Relaxed structures from a DFT study of SiH3SiHSiH3 adsorbed on Si-terminated CoSi2(111) precovered with 9.0 Cl per nm²

They can include metastable forms and reference structures, such as a clean host or a free molecule. Learned potentials proposed many of the starting structures, and made any amorphous part.

A slab (Cl10Co36H7Si75), relaxed in rev-vdW-DF2 with the first 54 atoms held:
128
Lattice="11.3475 0 0 -5.6737 9.8272 0 0 0 30" pbc="T T F"
Si 0 2.184 6
Si 3.783 2.184 6
Si 7.565 2.184 6
Si -1.891 5.46 6
Si 1.891 5.46 6
Si 5.674 5.46 6
Si -3.782 8.735 6
Si 0 8.735 6
Si 3.783 8.735 6
Co 1.891 1.092 6.772
Co 5.674 1.092 6.772
Co 9.456 1.092 6.772
Co 0 4.368 6.772
Co 3.783 4.368 6.772
Co 7.565 4.368 6.772
Co -1.891 7.643 6.772
Co 1.891 7.643 6.772
Co 5.674 7.643 6.772
Si 0 0 7.544
Si 3.783 0 7.544
Si 7.565 0 7.544
Si -1.891 3.276 7.544
Si 1.891 3.276 7.544
Si 5.674 3.276 7.544
Si -3.783 6.552 7.544
Si 0 6.552 7.544
Si 3.783 6.552 7.544
Si 1.891 1.092 9.088
Si 5.674 1.092 9.088
Si 9.456 1.092 9.088
Si 0 4.368 9.088
Si 3.783 4.368 9.088
Si 7.565 4.368 9.088
Si -1.891 7.643 9.088
Si 1.891 7.643 9.088
Si 5.674 7.643 9.088
Co 0 0 9.861
Co 3.783 0 9.861
Co 7.565 0 9.861
Co -1.891 3.276 9.861
Co 1.891 3.276 9.861
Co 5.674 3.276 9.861
Co -3.783 6.552 9.861
Co 0 6.552 9.861
Co 3.783 6.552 9.861
Si 0 2.184 10.633
Si 3.783 2.184 10.633
Si 7.565 2.184 10.633
Si -1.891 5.46 10.633
Si 1.891 5.46 10.633
Si 5.674 5.46 10.633
Si -3.782 8.735 10.633
Si 0 8.735 10.633
Si 3.783 8.735 10.633
Si -1.886 3.296 12.169
Si 1.878 3.265 12.17
Si 5.674 3.298 12.166
Si 0.021 6.54 12.168
Si 3.786 6.546 12.18
Si -3.777 6.562 12.182
Si -1.908 9.81 12.167
Si 1.91 9.811 12.165
Si 5.663 9.821 12.182
Co 3.769 2.184 12.946
Co 7.582 2.192 12.932
Co -1.872 5.486 12.95
Co -0.024 2.182 12.953
Co 1.907 5.437 12.957
Co 5.68 5.485 12.982
Co -3.808 8.732 12.995
Co 0.008 8.711 12.95
Co 3.793 8.713 12.996
Si 5.678 1.089 13.543
Si 1.881 1.098 13.698
Si 9.434 1.068 13.715
Si 0.001 4.37 13.722
Si 3.811 4.362 13.718
Si 7.573 4.372 13.672
Si 1.889 7.629 13.713
Si -1.902 7.675 13.721
Si 5.669 7.646 13.811
Si -0.082 2.152 15.201
Si 3.756 2.175 15.232
Si 7.544 2.195 15.21
Si 1.945 5.425 15.211
Si -1.889 5.552 15.197
Si 0.007 8.722 15.238
Si 5.707 5.461 15.271
Si 3.733 8.696 15.29
Si -3.817 8.795 15.289
Co 5.657 1.086 15.764
Co 1.823 1.149 16.011
Co 7.612 4.395 15.965
Co 1.865 7.57 16.035
Co 9.378 1.019 16.067
Co -0.011 4.378 16.098
Co 3.87 4.361 16.068
Co -1.941 7.743 16.072
Co 5.654 7.647 16.282
Si 1.883 3.295 16.497
Si 9.445 3.283 16.45
Si -0.029 6.556 16.538
Si -3.786 6.614 16.609
Si 5.593 9.809 16.647
Si 3.804 0.141 16.707
Si 5.756 3.178 16.663
Si 3.825 6.513 16.65
Si 1.743 9.8 16.695
Cl 0.93 1.02 18.241
Cl 9.223 2.118 18.185
Cl 3.042 3.713 18.215
Cl 7.955 5.228 18.196
Cl -0.999 7.357 18.244
Cl 2.526 6.905 18.307
Cl 0.013 4.406 18.392
Cl 5.965 2.948 18.733
Si 5.774 7.675 18.73
Cl 3.865 0.409 18.79
Cl 1.474 9.736 18.776
H -4.137 8.023 19.049
H 9.969 0.656 19.977
H 4.212 5.126 20.19
Si 4.69 9.097 20.32
Si 5.453 5.933 20.357
H 6.624 5.046 20.597
H 3.499 8.4 20.89
H 5.751 9.191 21.371
H 5.273 6.721 21.616

A slab (Cl10Co36H7Si75), relaxed in rev-vdW-DF2 with the first 54 atoms held:
128
Lattice="11.3475 0 0 -5.6737 9.8272 0 0 0 30" pbc="T T F"
Si 0 2.184 6
Si 3.783 2.184 6
Si 7.565 2.184 6
Si -1.891 5.46 6
Si 1.891 5.46 6
Si 5.674 5.46 6
Si -3.782 8.735 6
Si 0 8.735 6
Si 3.783 8.735 6
Co 1.891 1.092 6.772
Co 5.674 1.092 6.772
Co 9.456 1.092 6.772
Co 0 4.368 6.772
Co 3.783 4.368 6.772
Co 7.565 4.368 6.772
Co -1.891 7.643 6.772
Co 1.891 7.643 6.772
Co 5.674 7.643 6.772
Si 0 0 7.544
Si 3.783 0 7.544
Si 7.565 0 7.544
Si -1.891 3.276 7.544
Si 1.891 3.276 7.544
Si 5.674 3.276 7.544
Si -3.783 6.552 7.544
Si 0 6.552 7.544
Si 3.783 6.552 7.544
Si 1.891 1.092 9.088
Si 5.674 1.092 9.088
Si 9.456 1.092 9.088
Si 0 4.368 9.088
Si 3.783 4.368 9.088
Si 7.565 4.368 9.088
Si -1.891 7.643 9.088
Si 1.891 7.643 9.088
Si 5.674 7.643 9.088
Co 0 0 9.861
Co 3.783 0 9.861
Co 7.565 0 9.861
Co -1.891 3.276 9.861
Co 1.891 3.276 9.861
Co 5.674 3.276 9.861
Co -3.783 6.552 9.861
Co 0 6.552 9.861
Co 3.783 6.552 9.861
Si 0 2.184 10.633
Si 3.783 2.184 10.633
Si 7.565 2.184 10.633
Si -1.891 5.46 10.633
Si 1.891 5.46 10.633
Si 5.674 5.46 10.633
Si -3.782 8.735 10.633
Si 0 8.735 10.633
Si 3.783 8.735 10.633
Si 7.582 -0.001 12.194
Si 11.337 0.006 12.172
Si 5.697 3.241 12.163
Si -1.886 3.274 12.189
Si 1.866 3.267 12.175
Si -3.727 6.531 12.153
Si 0.025 6.559 12.174
Si 3.777 6.562 12.159
Si -1.865 9.82 12.166
Co 3.781 2.157 12.936
Co 5.713 5.436 12.902
Co -3.75 8.733 12.897
Co -0.026 2.169 13
Co 7.583 2.187 13.005
Co -1.84 5.455 12.954
Co 1.904 5.471 13.001
Co 0.003 8.742 12.974
Co 3.781 8.734 13.064
Si 3.811 4.352 13.529
Si 5.722 7.615 13.501
Si 1.886 1.08 13.673
Si 5.679 1.108 13.726
Si 7.583 4.393 13.72
Si -1.905 7.638 13.725
Si 9.437 1.109 13.822
Si 0.021 4.353 13.754
Si 1.854 7.644 13.762
Si 3.722 2.191 15.213
Si -1.85 5.466 15.214
Si 5.655 5.48 15.213
Si -3.914 8.687 15.155
Si -0.076 8.773 15.241
Si -0.025 2.16 15.3
Si 7.524 2.293 15.306
Si 1.832 5.528 15.31
Si 3.549 8.813 15.337
Co 3.736 4.393 15.742
Co 5.443 7.699 15.711
Co 1.838 1.03 15.968
Co 7.572 4.528 16.038
Co 5.654 1.183 16.067
Co 0.024 4.318 16.096
Co -2.076 7.625 16.078
Co 1.712 7.683 16.133
Co 9.382 1.137 16.296
Si 3.717 0.001 16.442
Si -1.886 3.296 16.619
Si 5.55 9.743 16.59
Si 7.49 0.121 16.713
Si 1.998 3.232 16.684
Si 5.593 3.426 16.657
Si 3.714 6.521 16.651
Si -0.113 6.567 16.725
Si 7.212 6.727 16.726
Cl 1.274 0.238 18.197
Cl 4.662 0.717 18.208
Cl 8.516 4.319 18.204
Cl 0.291 5.096 18.29
Cl -1.474 7.486 18.29
Cl 1.643 8.602 18.374
Si 9.496 1.258 18.741
Cl 2.374 3.058 18.743
Cl 5.549 3.628 18.728
Cl 3.638 6.248 18.714
Cl 6.893 6.791 18.786
H -0.798 2.303 19.038
H 5.328 8.287 19.814
H 6.599 1.103 20.318
Si 4.484 9.4 20.288
Si 7.876 1.872 20.402
H 7.597 3.321 20.604
H 3.27 8.825 20.945
H 10.93 0.361 21.3
H 8.571 1.418 21.648

A slab (Cl10Co36H7Si75), relaxed in rev-vdW-DF2 with the first 54 atoms held:
128
Lattice="11.3475 0 0 -5.6737 9.8272 0 0 0 30" pbc="T T F"
Si 0 2.184 6
Si 3.783 2.184 6
Si 7.565 2.184 6
Si -1.891 5.46 6
Si 1.891 5.46 6
Si 5.674 5.46 6
Si -3.782 8.735 6
Si 0 8.735 6
Si 3.783 8.735 6
Co 1.891 1.092 6.772
Co 5.674 1.092 6.772
Co 9.456 1.092 6.772
Co 0 4.368 6.772
Co 3.783 4.368 6.772
Co 7.565 4.368 6.772
Co -1.891 7.643 6.772
Co 1.891 7.643 6.772
Co 5.674 7.643 6.772
Si 0 0 7.544
Si 3.783 0 7.544
Si 7.565 0 7.544
Si -1.891 3.276 7.544
Si 1.891 3.276 7.544
Si 5.674 3.276 7.544
Si -3.783 6.552 7.544
Si 0 6.552 7.544
Si 3.783 6.552 7.544
Si 1.891 1.092 9.088
Si 5.674 1.092 9.088
Si 9.456 1.092 9.088
Si 0 4.368 9.088
Si 3.783 4.368 9.088
Si 7.565 4.368 9.088
Si -1.891 7.643 9.088
Si 1.891 7.643 9.088
Si 5.674 7.643 9.088
Co 0 0 9.861
Co 3.783 0 9.861
Co 7.565 0 9.861
Co -1.891 3.276 9.861
Co 1.891 3.276 9.861
Co 5.674 3.276 9.861
Co -3.783 6.552 9.861
Co 0 6.552 9.861
Co 3.783 6.552 9.861
Si 0 2.184 10.633
Si 3.783 2.184 10.633
Si 7.565 2.184 10.633
Si -1.891 5.46 10.633
Si 1.891 5.46 10.633
Si 5.674 5.46 10.633
Si -3.782 8.735 10.633
Si 0 8.735 10.633
Si 3.783 8.735 10.633
Si 3.771 0.013 12.174
Si -1.878 3.259 12.167
Si 1.893 3.27 12.173
Si 5.678 3.267 12.181
Si -3.779 6.564 12.166
Si 0.024 6.585 12.164
Si 3.79 6.562 12.175
Si 1.899 9.821 12.18
Si 5.668 9.799 12.181
Co -1.873 5.481 12.899
Co 5.68 5.467 12.93
Co -0.006 8.768 12.944
Co 0 2.14 12.988
Co 3.773 2.195 12.979
Co 7.591 2.168 12.965
Co 1.913 5.48 12.97
Co -3.781 8.724 12.977
Co 3.759 8.725 13.012
Si 0.012 4.37 13.556
Si 7.585 4.378 13.631
Si 1.91 1.08 13.739
Si 5.674 1.118 13.709
Si 3.782 4.381 13.719
Si -1.87 7.639 13.72
Si 5.656 7.648 13.725
Si 9.462 1.063 13.777
Si 1.853 7.637 13.758
Si 7.655 2.186 15.231
Si -1.763 5.428 15.161
Si 5.694 5.478 15.174
Si -3.783 8.715 15.235
Si -0.036 8.813 15.194
Si 0.033 2.035 15.27
Si 3.735 2.219 15.268
Si 1.902 5.456 15.303
Si 3.68 8.683 15.315
Co 0.055 4.211 15.791
Co 7.654 4.398 15.901
Co 5.694 1.171 16.034
Co 3.819 4.438 16.044
Co 1.943 1.027 16.103
Co -1.78 7.555 16.081
Co 1.692 7.623 16.107
Co 5.591 7.624 16.082
Co 9.436 1.053 16.258
Si 5.768 3.345 16.402
Si -3.739 6.543 16.408
Si 7.529 0.058 16.622
Si -1.769 3.261 16.598
Si 1.902 3.306 16.749
Si -1.857 9.817 16.677
Si 5.609 9.77 16.666
Si -0.012 6.201 16.825
Si 3.625 6.595 16.788
Cl 4.89 1.14 18.247
Cl 4.977 4.112 18.189
Cl 8.441 4.272 18.171
Cl 6.542 6.973 18.195
Cl 1.243 0.459 18.292
Cl -1.953 8.237 18.261
Cl 1.412 8.648 18.28
Si 9.433 1.175 18.687
Cl 1.948 3.392 18.843
Cl -0.042 5.901 18.902
Cl 3.5 6.599 18.895
H -0.957 2.297 19.014
H 6.627 2.759 19.778
H 5.585 8.496 20.103
Si 7.66 1.769 20.181
Si 4.514 9.487 20.38
H 6.957 0.555 20.695
H 3.356 8.784 21.007
H 8.437 2.37 21.312
H 10.734 0.638 21.375

A slab (Cl10Co36H7Si75), relaxed in rev-vdW-DF2 with the first 54 atoms held:
128
Lattice="11.3475 0 0 -5.6737 9.8272 0 0 0 30" pbc="T T F"
Si 0 2.184 6
Si 3.783 2.184 6
Si 7.565 2.184 6
Si -1.891 5.46 6
Si 1.891 5.46 6
Si 5.674 5.46 6
Si -3.782 8.735 6
Si 0 8.735 6
Si 3.783 8.735 6
Co 1.891 1.092 6.772
Co 5.674 1.092 6.772
Co 9.456 1.092 6.772
Co 0 4.368 6.772
Co 3.783 4.368 6.772
Co 7.565 4.368 6.772
Co -1.891 7.643 6.772
Co 1.891 7.643 6.772
Co 5.674 7.643 6.772
Si 0 0 7.544
Si 3.783 0 7.544
Si 7.565 0 7.544
Si -1.891 3.276 7.544
Si 1.891 3.276 7.544
Si 5.674 3.276 7.544
Si -3.783 6.552 7.544
Si 0 6.552 7.544
Si 3.783 6.552 7.544
Si 1.891 1.092 9.088
Si 5.674 1.092 9.088
Si 9.456 1.092 9.088
Si 0 4.368 9.088
Si 3.783 4.368 9.088
Si 7.565 4.368 9.088
Si -1.891 7.643 9.088
Si 1.891 7.643 9.088
Si 5.674 7.643 9.088
Co 0 0 9.861
Co 3.783 0 9.861
Co 7.565 0 9.861
Co -1.891 3.276 9.861
Co 1.891 3.276 9.861
Co 5.674 3.276 9.861
Co -3.783 6.552 9.861
Co 0 6.552 9.861
Co 3.783 6.552 9.861
Si 0 2.184 10.633
Si 3.783 2.184 10.633
Si 7.565 2.184 10.633
Si -1.891 5.46 10.633
Si 1.891 5.46 10.633
Si 5.674 5.46 10.633
Si -3.782 8.735 10.633
Si 0 8.735 10.633
Si 3.783 8.735 10.633
Si 7.566 0.006 12.18
Si -1.879 3.272 12.182
Si 1.871 3.264 12.168
Si 5.692 3.264 12.165
Si -3.759 6.545 12.169
Si 0.008 6.571 12.169
Si 3.783 6.576 12.165
Si -1.904 9.814 12.171
Si 5.667 9.818 12.183
Co 3.78 2.163 12.944
Co -1.855 5.461 12.948
Co 5.694 5.469 12.931
Co -0.015 2.162 12.994
Co 7.59 2.177 12.983
Co 1.885 5.474 12.954
Co -3.793 8.711 12.955
Co -0.007 8.757 12.958
Co 3.771 8.756 12.996
Si 3.789 4.367 13.545
Si 1.891 1.082 13.696
Si 5.682 1.121 13.718
Si 0.023 4.343 13.722
Si 7.575 4.375 13.675
Si -1.889 7.645 13.722
Si 5.642 7.639 13.716
Si 1.879 7.651 13.713
Si 9.455 1.091 13.811
Si 3.753 2.187 15.228
Si -1.817 5.434 15.197
Si 1.875 5.489 15.244
Si 5.668 5.455 15.209
Si -3.86 8.701 15.202
Si -0.013 8.819 15.212
Si 0.023 2.144 15.289
Si 7.572 2.232 15.27
Si 3.714 8.732 15.291
Co 3.764 4.377 15.765
Co 1.894 1.028 16.009
Co 7.606 4.418 15.967
Co 1.805 7.676 16.035
Co 5.7 1.193 16.068
Co 0.051 4.293 16.073
Co -1.898 7.649 16.099
Co 5.562 7.633 16.065
Co 9.438 1.095 16.282
Si 3.783 0.005 16.496
Si -0.02 6.546 16.538
Si 7.555 6.562 16.452
Si 7.541 0.078 16.649
Si -1.851 3.262 16.61
Si 5.607 9.788 16.648
Si 2.016 3.249 16.709
Si 5.624 3.417 16.663
Si 3.674 6.459 16.699
Cl 1.333 0.323 18.243
Cl 4.726 0.803 18.213
Cl 8.495 4.298 18.198
Cl 0.184 5.308 18.245
Cl 6.433 6.951 18.187
Cl 1.554 8.584 18.305
Cl -1.869 7.659 18.393
Si 9.517 1.189 18.731
Cl 5.527 3.717 18.732
Cl 2.277 3.17 18.792
Cl 3.483 6.262 18.779
H -0.809 2.258 19.049
H 5.538 8.33 19.974
H 6.529 1.119 20.193
Si 4.534 9.364 20.319
Si 7.851 1.782 20.361
H 7.677 3.239 20.61
H 3.335 8.68 20.887
H 10.819 0.409 21.371
H 8.444 1.222 21.615

A slab (Cl10Co36H7Si75), relaxed in rev-vdW-DF2 with the first 54 atoms held:
128
Lattice="11.3475 0 0 -5.6737 9.8272 0 0 0 30" pbc="T T F"
Si 0 2.184 6
Si 3.783 2.184 6
Si 7.565 2.184 6
Si -1.891 5.46 6
Si 1.891 5.46 6
Si 5.674 5.46 6
Si -3.782 8.735 6
Si 0 8.735 6
Si 3.783 8.735 6
Co 1.891 1.092 6.772
Co 5.674 1.092 6.772
Co 9.456 1.092 6.772
Co 0 4.368 6.772
Co 3.783 4.368 6.772
Co 7.565 4.368 6.772
Co -1.891 7.643 6.772
Co 1.891 7.643 6.772
Co 5.674 7.643 6.772
Si 0 0 7.544
Si 3.783 0 7.544
Si 7.565 0 7.544
Si -1.891 3.276 7.544
Si 1.891 3.276 7.544
Si 5.674 3.276 7.544
Si -3.783 6.552 7.544
Si 0 6.552 7.544
Si 3.783 6.552 7.544
Si 1.891 1.092 9.088
Si 5.674 1.092 9.088
Si 9.456 1.092 9.088
Si 0 4.368 9.088
Si 3.783 4.368 9.088
Si 7.565 4.368 9.088
Si -1.891 7.643 9.088
Si 1.891 7.643 9.088
Si 5.674 7.643 9.088
Co 0 0 9.861
Co 3.783 0 9.861
Co 7.565 0 9.861
Co -1.891 3.276 9.861
Co 1.891 3.276 9.861
Co 5.674 3.276 9.861
Co -3.783 6.552 9.861
Co 0 6.552 9.861
Co 3.783 6.552 9.861
Si 0 2.184 10.633
Si 3.783 2.184 10.633
Si 7.565 2.184 10.633
Si -1.891 5.46 10.633
Si 1.891 5.46 10.633
Si 5.674 5.46 10.633
Si -3.782 8.735 10.633
Si 0 8.735 10.633
Si 3.783 8.735 10.633
Si 1.91 3.299 12.162
Si 5.673 3.298 12.167
Si 9.443 3.285 12.155
Si -0.017 6.543 12.187
Si 3.8 6.534 12.183
Si -3.766 6.552 12.183
Si -5.654 9.81 12.159
Si -1.878 9.814 12.174
Si 1.883 9.811 12.169
Co 0.011 2.216 12.932
Co 3.805 2.196 12.942
Co 7.526 2.191 12.943
Co -1.898 5.435 12.984
Co 1.884 5.47 12.978
Co 5.703 5.465 12.987
Co -3.768 8.722 12.994
Co 0.004 8.721 12.968
Co 3.8 8.715 12.954
Si 9.463 1.1 13.515
Si 1.899 1.103 13.566
Si 3.793 4.369 13.708
Si 1.89 7.646 13.733
Si 5.639 1.058 13.75
Si -0.003 4.38 13.755
Si 7.574 4.376 13.769
Si -1.887 7.619 13.761
Si 5.7 7.645 13.761
Si 0.013 2.211 15.222
Si 3.751 2.169 15.233
Si 7.469 2.204 15.176
Si 1.841 5.443 15.232
Si 3.824 8.737 15.221
Si -1.896 5.426 15.287
Si 5.733 5.452 15.277
Si -3.729 8.643 15.323
Si -0.018 8.693 15.276
Co 9.417 1.109 15.734
Co 1.859 1.041 15.779
Co 3.754 4.391 16.007
Co -1.873 7.564 16.071
Co 5.728 7.65 16.111
Co 1.916 7.661 16.084
Co 5.578 1.064 16.167
Co 0.03 4.399 16.159
Co 7.549 4.27 16.28
Si 7.562 0.114 16.465
Si 9.448 3.163 16.517
Si 3.772 6.555 16.471
Si -0.052 0.094 16.651
Si 1.902 3.165 16.669
Si 5.624 3.24 16.66
Si -2.01 9.809 16.736
Si -3.764 6.545 16.901
Si 0.698 6.229 17.31
H 7.935 4.837 17.615
Cl 4.486 4.337 18.218
Cl -0.922 7.252 18.186
Cl 4.742 7.276 18.22
Cl 2.137 8.76 18.213
Cl -0.878 3.88 18.283
H 8.477 2.072 18.43
Si 5.639 1.371 18.487
Si 7.358 3.081 18.46
Cl 10.985 0.448 18.706
Cl 1.945 2.711 18.7
Cl -2.662 9.614 18.75
H 4.439 2.026 19.054
Cl -3.792 6.637 19.051
Cl 1.667 5.831 19.153
H 7.498 3.963 19.653
Si 6.332 0.294 20.482
H 0.229 8.699 20.603
H 7.808 0.404 20.697
H 5.636 1.118 21.52

A slab (Cl10Co36Si72), relaxed in rev-vdW-DF2 with the first 54 atoms held:
118
Lattice="11.3475 0 0 -5.6737 9.8272 0 0 0 30" pbc="T T F"
Si 0 2.184 6
Si 3.783 2.184 6
Si 7.565 2.184 6
Si -1.891 5.46 6
Si 1.891 5.46 6
Si 5.674 5.46 6
Si -3.782 8.735 6
Si 0 8.735 6
Si 3.783 8.735 6
Co 1.891 1.092 6.772
Co 5.674 1.092 6.772
Co 9.456 1.092 6.772
Co 0 4.368 6.772
Co 3.783 4.368 6.772
Co 7.565 4.368 6.772
Co -1.891 7.643 6.772
Co 1.891 7.643 6.772
Co 5.674 7.643 6.772
Si 0 0 7.544
Si 3.783 0 7.544
Si 7.565 0 7.544
Si -1.891 3.276 7.544
Si 1.891 3.276 7.544
Si 5.674 3.276 7.544
Si -3.783 6.552 7.544
Si 0 6.552 7.544
Si 3.783 6.552 7.544
Si 1.891 1.092 9.088
Si 5.674 1.092 9.088
Si 9.456 1.092 9.088
Si 0 4.368 9.088
Si 3.783 4.368 9.088
Si 7.565 4.368 9.088
Si -1.891 7.643 9.088
Si 1.891 7.643 9.088
Si 5.674 7.643 9.088
Co 0 0 9.861
Co 3.783 0 9.861
Co 7.565 0 9.861
Co -1.891 3.276 9.861
Co 1.891 3.276 9.861
Co 5.674 3.276 9.861
Co -3.783 6.552 9.861
Co 0 6.552 9.861
Co 3.783 6.552 9.861
Si 0 2.184 10.633
Si 3.783 2.184 10.633
Si 7.565 2.184 10.633
Si -1.891 5.46 10.633
Si 1.891 5.46 10.633
Si 5.674 5.46 10.633
Si -3.782 8.735 10.633
Si 0 8.735 10.633
Si 3.783 8.735 10.633
Si -1.864 3.282 12.172
Si 1.894 3.287 12.169
Si 5.691 3.266 12.151
Si -3.739 6.542 12.168
Si 0.016 6.544 12.189
Si 3.779 6.538 12.161
Si -5.661 9.812 12.163
Si -1.861 9.8 12.17
Si 1.885 9.8 12.168
Co 3.813 2.175 12.919
Co 7.561 2.171 12.943
Co 5.689 5.454 12.932
Co 0.013 2.187 13.007
Co -1.851 5.455 13.018
Co 1.894 5.464 13.006
Co -3.758 8.713 12.981
Co 0.008 8.722 12.993
Co 3.777 8.711 12.97
Si 1.923 1.093 13.558
Si 9.448 1.081 13.568
Si 3.8 4.359 13.603
Si 7.572 4.365 13.597
Si 5.673 7.627 13.604
Si 5.686 1.091 13.722
Si 0.022 4.364 13.8
Si -1.879 7.633 13.779
Si 1.884 7.637 13.762
Si 3.78 2.171 15.197
Si 7.535 2.253 15.247
Si 5.667 5.443 15.252
Si -1.802 5.483 15.341
Si 1.898 5.495 15.32
Si -3.816 8.642 15.291
Si 3.744 8.73 15.28
Si -0.007 8.756 15.276
Si 0.009 2.243 15.354
Co 1.864 1.026 15.783
Co 9.447 1.119 15.792
Co 3.772 4.327 15.85
Co 7.619 4.428 15.838
Co 5.606 7.624 15.847
Co 5.683 1.151 16.06
Co -1.904 7.663 16.127
Co 1.859 7.666 16.122
Co 0.062 4.363 16.159
Si 3.701 0.044 16.502
Si 7.608 0.113 16.538
Si 5.63 9.821 16.609
Si 1.988 3.135 16.693
Si 9.415 3.251 16.678
Si 5.72 3.384 16.675
Si 3.789 6.484 16.681
Si 7.469 6.549 16.695
Si 0.04 6.586 16.815
Cl 4.751 0.747 18.221
Cl 0.398 5.064 18.355
Cl -1.246 7.542 18.358
Cl 2.018 8.894 18.378
Cl 2.219 2.682 18.727
Cl 9.223 2.921 18.73
Cl 5.858 3.575 18.742
Cl 3.772 6.219 18.748
Cl 7.16 6.602 18.75
Cl 5.606 9.757 18.688
